Within PBEsol, MgNbRuAl (F-43m) is found to have a shear modulus (Hill average) of 71.52 GPa, a Young's modulus (Hill average) of 187.4 GPa, an elastic constant C11 of 216.0 GPa, an elastic constant C12 of 138.2 GPa and an elastic constant C44 of 107.5 GPa.

Mg3Y3PdCu2 (P-62m) was studied in vdW-DF2, where its calculated band gap equals 0.00 eV.

The (110) surface of Ti2NbCN2 (I4mm) (8.6 Å film) was studied in r2SCAN+SOC, where its work function equals 3.03 eV.

A neutral vanadium-on-Mo antisite (site 1 of 3) in VMo₃Ge₅Si₃ (#6) (24-atom cell, from the pure elements) was studied in r2SCAN+SOC, where its formation energy equals 0.29 eV.

Ru₂IrCo₂ (#8) was studied in LDA, where its density of states within about 0.4 eV of the Fermi level equals 1.383 states/eV per atom, its spin polarisation near the Fermi level equals -3.11 % and its largest spin moment on one atom equals 0.914 μB.

Within v2-sregTM, a film with its surfaces parallel to the (101) planes of PtAl₄Ge (about 14 Å thick (on the ordered crystal's own axes), with Tl for the outermost Al) is found to have a work function of 3.89 eV.

Zr₃TaW₈ (#156) was studied in PET-OMat-S (machine-learned potential), where its bulk modulus equals 209 GPa.

Within SCAN+rVV10, the (100) surface of MgHgTe2 (Pmn21) (9.2 Å film) is found to have an electron affinity of 3.97 eV.

The (010) facet of Sr₆SeTe₅ (#12) (20.8 Å film) was studied in HSE06, where its mean distance to the nearest neighbour equals 3.229 Å, its distance between the film's outermost nuclei equals 18.89 Å and its shortest distance between two atoms equals 3.056 Å.

The (001) surface of SrPtH4 (Immm) (3.5 Å film) was studied in PET-OMat-S+D3(BJ) (machine-learned potential), where its surface energy equals 0.44 J/m².

A neutral Ti-on-Ta antisite (Ti_Ta) in TiTaCo₃Cu (#160) (24-atom cell) was studied in r2SCAN, where its mean outward shift of the defect site's first shell of neighbours equals -0.003 Å and its largest shift of a host atom equals 0.101 Å.

Within r2SCAN, TaNb3N4 (Imm2) is found to have a density of states within about 0.4 eV of the Fermi level of 0.109 states/eV per atom.